When ordered PbS0.375Se0.5Te0.125 (space group R3m) is calculated with PBEsol, the second-order elastic constant C33 is 77.56 GPa, the second-order elastic constant C44 is 48.46 GPa, the Poisson's ratio (Hill) is 0.264, the polycrystalline longitudinal sound velocity is 3.417 km s⁻¹, the aggregate shear-wave velocity VS is 1.933 km s⁻¹ and the Debye temperature (elastic) is 211.0 K.
When RbLiSnCl6 (space group P312) is calculated with PBEsol, the second-order elastic constant C33 is 17.56 GPa, the second-order elastic constant C44 is 6.68 GPa, the Poisson's ratio (Hill) is 0.306, the polycrystalline longitudinal sound velocity is 2.899 km s⁻¹, the aggregate shear-wave velocity VS is 1.534 km s⁻¹ and the Debye temperature (elastic) is 165.1 K.
When Al2CuAgTe4 (space group I-42m) is calculated with LDA, the second-order elastic constant C33 is 77.73 GPa, the second-order elastic constant C44 is 29.63 GPa, the Poisson's ratio (Hill) is 0.329, the polycrystalline longitudinal sound velocity is 3.996 km s⁻¹, the aggregate shear-wave velocity VS is 2.018 km s⁻¹ and the Debye temperature (elastic) is 222.2 K.
When Pt2ZnCu5 (space group I4/mmm) is calculated with PBEsol, the second-order elastic constant C33 is 255.7 GPa, the second-order elastic constant C44 is 105.5 GPa, the Poisson's ratio (Hill) is 0.327, the polycrystalline longitudinal sound velocity is 4.790 km s⁻¹, the aggregate shear-wave velocity VS is 2.426 km s⁻¹ and the Debye temperature (elastic) is 348.8 K.
When LiIr2Zr (space group P4/mmm) is calculated with HSE06, the second-order elastic constant C33 is 221.9 GPa, the second-order elastic constant C44 is 94.00 GPa, the Poisson's ratio (Hill) is 0.344, the polycrystalline longitudinal sound velocity is 4.500 km s⁻¹, the aggregate shear-wave velocity VS is 2.197 km s⁻¹ and the Debye temperature (elastic) is 298.0 K.
We ran HSE06 on Sc2Cd (space group P63/mmc) and found that its second-order elastic constant C33 is 142.8 GPa, its second-order elastic constant C44 is 51.38 GPa, its Poisson's ratio (Hill) is 0.210, its polycrystalline longitudinal sound velocity is 5.243 km s⁻¹, its aggregate shear-wave velocity VS is 3.178 km s⁻¹ and its Debye temperature (elastic) is 368.0 K.
When RuWHfC (space group P-6m2) is calculated with PBEsol, the second-order elastic constant C33 is 517.0 GPa, the second-order elastic constant C44 is 92.09 GPa, the Poisson's ratio (Hill) is 0.305, the polycrystalline longitudinal sound velocity is 5.395 km s⁻¹, the aggregate shear-wave velocity VS is 2.859 km s⁻¹ and the Debye temperature (elastic) is 398.9 K.
When Ga2Ni2YC (space group P4/mmm) is calculated with PBEsol, the second-order elastic constant C33 is 246.6 GPa, the second-order elastic constant C44 is 82.78 GPa, the Poisson's ratio (Hill) is 0.280, the polycrystalline longitudinal sound velocity is 5.936 km s⁻¹, the aggregate shear-wave velocity VS is 3.281 km s⁻¹ and the Debye temperature (elastic) is 457.9 K.
We ran HSE06 on LaPtGe3 (space group I4mm) and found that its second-order elastic constant C33 is 169.2 GPa, its second-order elastic constant C44 is 49.06 GPa, its Poisson's ratio (Hill) is 0.320, its polycrystalline longitudinal sound velocity is 4.268 km s⁻¹, its aggregate shear-wave velocity VS is 2.197 km s⁻¹ and its Debye temperature (elastic) is 269.1 K.
When HfBaAs2 (space group P6_3/mmc) is calculated with HSE06, the second-order elastic constant C33 is 135.9 GPa, the second-order elastic constant C44 is 53.54 GPa, the Poisson's ratio (Hill) is 0.244, the polycrystalline longitudinal sound velocity is 4.123 km s⁻¹, the aggregate shear-wave velocity VS is 2.399 km s⁻¹ and the Debye temperature (elastic) is 266.4 K.
When Mo2Ti3 (space group R-3m) is calculated with PBEsol, the second-order elastic constant C33 is 269.5 GPa, the second-order elastic constant C44 is 61.08 GPa, the free-carrier plasma energy averaged over all directions is 4.301 eV, the ħω_p,ab is 3.860 eV, the Drude ħω_p (c-axis component) is 5.068 eV and the orientation-averaged ρλ product is 8.674 10⁻¹⁶ Ω m².
When MgLaNi2Ge2 (space group P-3m1) is calculated with PBEsol, the second-order elastic constant C33 is 159.0 GPa, the second-order elastic constant C44 is 56.02 GPa, the free-carrier plasma energy averaged over all directions is 4.294 eV, the ħω_p,ab is 4.605 eV, the Drude ħω_p (c-axis component) is 3.591 eV and the orientation-averaged ρλ product is 12.18 10⁻¹⁶ Ω m².
We ran PBEsol on AlFe2Si2 (space group P-3m1) and found that its second-order elastic constant C33 is 458.7 GPa, its second-order elastic constant C44 is 58.21 GPa, its Poisson's ratio (Hill) is 0.298, its polycrystalline longitudinal sound velocity is 7.676 km s⁻¹, its aggregate shear-wave velocity VS is 4.120 km s⁻¹ and its Debye temperature (elastic) is 594.8 K.
When Zr3BC3 (space group P4/mmm) is calculated with HISS, the second-order elastic constant C33 is 557.9 GPa, the second-order elastic constant C44 is 119.2 GPa, the Poisson's ratio (Hill) is 0.218, the polycrystalline longitudinal sound velocity is 8.301 km s⁻¹, the aggregate shear-wave velocity VS is 4.986 km s⁻¹ and the Debye temperature (elastic) is 713.9 K.
When Ta2W5 (space group R-3m) is calculated with PBEsol, the second-order elastic constant C33 is 439.0 GPa, the second-order elastic constant C44 is 136.6 GPa, the Poisson's ratio (Hill) is 0.306, the polycrystalline longitudinal sound velocity is 4.948 km s⁻¹, the aggregate shear-wave velocity VS is 2.615 km s⁻¹ and the Debye temperature (elastic) is 344.3 K.
When Al5IrRh4 (space group P4/mmm) is calculated with PBEsol, the second-order elastic constant C33 is 341.0 GPa, the second-order elastic constant C44 is 121.6 GPa, the Poisson's ratio (Hill) is 0.285, the polycrystalline longitudinal sound velocity is 6.268 km s⁻¹, the aggregate shear-wave velocity VS is 3.435 km s⁻¹ and the Debye temperature (elastic) is 482.9 K.
When ZnSnS2 (space group R-3m) is calculated with PBEsol, the second-order elastic constant C33 is 109.8 GPa, the second-order elastic constant C44 is 30.18 GPa, the Poisson's ratio (Hill) is 0.356, the polycrystalline longitudinal sound velocity is 4.536 km s⁻¹, the aggregate shear-wave velocity VS is 2.146 km s⁻¹ and the Debye temperature (elastic) is 266.8 K.
We ran HSE12s on Mo2LaGe2C (space group P4/mmm) and found that its second-order elastic constant C33 is 287.8 GPa, its second-order elastic constant C44 is 94.66 GPa, its Poisson's ratio (Hill) is 0.239, its polycrystalline longitudinal sound velocity is 6.330 km s⁻¹, its aggregate shear-wave velocity VS is 3.709 km s⁻¹ and its Debye temperature (elastic) is 478.9 K.
When Cs2SnClBr5 (space group I4mm) is calculated with PBEsol, the second-order elastic constant C33 is 16.89 GPa, the second-order elastic constant C44 is 7.54 GPa, the Poisson's ratio (Hill) is 0.264, the polycrystalline longitudinal sound velocity is 2.084 km s⁻¹, the aggregate shear-wave velocity VS is 1.181 km s⁻¹ and the Debye temperature (elastic) is 120.1 K.
When Ag2PdMg4 (space group R-3m) is calculated with PBEsol, the second-order elastic constant C33 is 97.00 GPa, the second-order elastic constant C44 is 27.00 GPa, the Poisson's ratio (Hill) is 0.317, the polycrystalline longitudinal sound velocity is 4.365 km s⁻¹, the aggregate shear-wave velocity VS is 2.261 km s⁻¹ and the Debye temperature (elastic) is 283.3 K.
We ran PBEsol on LiCdSeCl (space group R3m) and found that its second-order elastic constant C33 is 39.67 GPa, its second-order elastic constant C44 is 7.91 GPa, its Poisson's ratio (Hill) is 0.350, its polycrystalline longitudinal sound velocity is 3.422 km s⁻¹, its aggregate shear-wave velocity VS is 1.643 km s⁻¹ and its Debye temperature (elastic) is 186.9 K.
We ran PBEsol on Nb3C2As (space group P6_3/mmc) and found that its second-order elastic constant C33 is 388.3 GPa, its second-order elastic constant C44 is 172.3 GPa, its Poisson's ratio (Hill) is 0.265, its polycrystalline longitudinal sound velocity is 7.179 km s⁻¹, its aggregate shear-wave velocity VS is 4.062 km s⁻¹ and its Debye temperature (elastic) is 572.7 K.
When Ta2GeB (space group P63/mmc) is calculated with PBEsol, the second-order elastic constant C33 is 334.4 GPa, the second-order elastic constant C44 is 187.7 GPa, the Poisson's ratio (Hill) is 0.316, the polycrystalline longitudinal sound velocity is 5.027 km s⁻¹, the aggregate shear-wave velocity VS is 2.606 km s⁻¹ and the Debye temperature (elastic) is 356.5 K.
When Ga2Ni3Ge (space group P-3m1) is calculated with PBEsol, the second-order elastic constant C33 is 251.7 GPa, the second-order elastic constant C44 is 33.52 GPa, the free-carrier plasma energy averaged over all directions is 6.073 eV, the ħω_p,ab is 6.299 eV, the orientation-averaged ρλ product is 9.418 10⁻¹⁶ Ω m² and the ρ0λ within the basal plane is 8.831 10⁻¹⁶ Ω m².
When In4TiN5 (space group I-4m2) is calculated with PBEsol, the second-order elastic constant C33 is 190.8 GPa, the second-order elastic constant C44 is 62.15 GPa, the Poisson's ratio (Hill) is 0.343, the polycrystalline longitudinal sound velocity is 5.701 km s⁻¹, the aggregate shear-wave velocity VS is 2.785 km s⁻¹ and the Debye temperature (elastic) is 379.5 K.
We ran PBEsol on SnInZn3Se2 (space group R-3m) and found that its second-order elastic constant C33 is 164.5 GPa, its second-order elastic constant C44 is 18.53 GPa, its Poisson's ratio (Hill) is 0.318, its polycrystalline longitudinal sound velocity is 3.665 km s⁻¹, its aggregate shear-wave velocity VS is 1.892 km s⁻¹ and its Debye temperature (elastic) is 232.8 K.
We ran PBEsol on CaRbCsF4 (space group I4mm) and found that its second-order elastic constant C33 is 66.25 GPa, its second-order elastic constant C44 is 10.49 GPa, its Poisson's ratio (Hill) is 0.305, its polycrystalline longitudinal sound velocity is 3.908 km s⁻¹, its aggregate shear-wave velocity VS is 2.068 km s⁻¹ and its Debye temperature (elastic) is 252.7 K.
We ran PBEsol on MoNbTa2P4 (space group P3m1) and found that its second-order elastic constant C33 is 446.3 GPa, its second-order elastic constant C44 is 204.3 GPa, its Poisson's ratio (Hill) is 0.239, its polycrystalline longitudinal sound velocity is 6.559 km s⁻¹, its aggregate shear-wave velocity VS is 3.841 km s⁻¹ and its Debye temperature (elastic) is 512.5 K.
When BeGeN2 (space group I-42d) is calculated with LDA, the second-order elastic constant C33 is 354.9 GPa, the second-order elastic constant C44 is 200.0 GPa, the Poisson's ratio (Hill) is 0.219, the polycrystalline longitudinal sound velocity is 9.072 km s⁻¹, the aggregate shear-wave velocity VS is 5.444 km s⁻¹ and the Debye temperature (elastic) is 858.0 K.
We ran PBEsol on SnPt2TiCa (space group I-4m2) and found that its second-order elastic constant C33 is 203.3 GPa, its second-order elastic constant C44 is 24.78 GPa, its Poisson's ratio (Hill) is 0.392, its polycrystalline longitudinal sound velocity is 3.997 km s⁻¹, its aggregate shear-wave velocity VS is 1.686 km s⁻¹ and its Debye temperature (elastic) is 208.1 K.
When CuNiS2 (space group P-4m2) is calculated with r2SCAN+rVV10, the second-order elastic constant C33 is 40.98 GPa, the second-order elastic constant C44 is 8.71 GPa, the highest zone-center phonon frequency of the computed cell is 309.6 1/cm and the Poisson's ratio (Hill) is 0.316.
When InMoTiC (space group P6_3mc) is calculated with PBEsol, the second-order elastic constant C33 is 290.0 GPa, the second-order elastic constant C44 is 109.6 GPa, the Poisson's ratio (Hill) is 0.233, the polycrystalline longitudinal sound velocity is 6.316 km s⁻¹, the aggregate shear-wave velocity VS is 3.728 km s⁻¹ and the Debye temperature (elastic) is 506.3 K.